Simulation summary

niobium phosphide (I41md), (110) facet, film thickness 4.7 Å
functional: PBEsol
work function: 4.70 eV

ScGaAlN3 (Imm2), (010) facet, film thickness 6.6 Å
functional: optB88-vdW
ionization energy: 4.68 eV

bulk Janus 3R-MoSSe, atomically thin sheet, N = 2 layers
functional: LDA (VWN)
calculated smallest direct gap: 1.151 eV

4H-Ag (P63/mmc), (0001) surface, 16.4 Å film
functional: r2SCAN
surface energy: 0.91 J/m2
experimental value: Ag (Fm-3m): mean surface energy = 1.14 J/m² (crystal-vapor)

SnPbS2 (P4/mmm)
functional: PBE
remark: doubtful: it includes the strain energy of another functional's geometry
energy of mixing from PbS and SnS in the Fm-3m structure: 8.058 meV/atom

ordered In0.5Ga0.5Sb0.5As0.5 (R3m), (11-20) facet, film thickness 10.8 Å
functional: HSE06
electron affinity: 3.83 eV

L12 LuGa3, (111) facet, film thickness 9.6 Å
functional: r²SCAN+rVV10
work function: 4.19 eV

ordered Ga0.6Al0.4P0.6As0.4 (Cm), substitutional Ni impurity at the Al site (NiAl) (next to 1 As and 3 P), substituted fraction x = 1/6
functional: LDA
remark: doubtful: the moment doesn't fit the electron count, so bands are partly filled on this k-mesh
net spin moment of the cell: 1.521 μB
largest spin moment on one atom: 0.637 μB

bismuth oxyselenide (I4/mmm), (101) facet, film thickness 11.1 Å
functional: PBEsol
mean distance to the nearest neighbour: 2.354 Å
distance between the film's outermost nuclei: 9.613 Å
shortest distance between two atoms: 2.158 Å

RbAgF3 (Pm-3m), neutral F monovacancy (VF), 35-atom supercell, elemental reference states
functional: PBEsol
remark: doubtful: it includes the strain energy of another functional's geometry
formation energy: 2.16 eV

bismuth telluride (R-3m), atomically thin sheet, 1 ML
functional: PBE+D3(BJ)
hole mass (harmonic mean over directions): 0.575 m_e

Bi3AsSe6 (Cm), atomically thin sheet, 1 ML
functional: PBE+D3(BJ)
cleavage energy: 0.39 J/m2